According to DD-PBE0 on HSE06 geometries, the Ca(Ga)-P(N) complex in α-gallium nitride (charge 0, spin 1/2, about C3v symmetry) has a total calcium spin population of 0.08 electrons, a total gallium spin population of 0.03 electrons, a total nitrogen spin population of 0.28 electrons and a total phosphorus spin population of 0.61 electrons.
At the PBEsol on HSE06 geometries level, Ca on Ga's site next to Ge on Ga's site in beta-Ga2O3 in C2/m (charge +1, spin 1/2, on the Ga site with 4 O at a mean 1.84 Å and the Ga site with 6 O at a mean 2.00 Å, about C1 symmetry) shows a total calcium spin population of 0.00 electrons, a total gallium spin population of -0.01 electrons, a total germanium spin population of 0.00 electrons and a total oxygen spin population of 1.01 electrons.
At the hybrid DFT (HSE06) level, Ca on Hf's site next to N on O's site in monoclinic HfO2 in P21/c (charge -2, spin 1/2, on the O site with 4 Hf at a mean 2.20 Å, about C1 symmetry) shows a total calcium spin population of 0.03 electrons, a total hafnium spin population of -0.01 electrons, a total nitrogen spin population of 0.83 electrons and a total oxygen spin population of 0.15 electrons.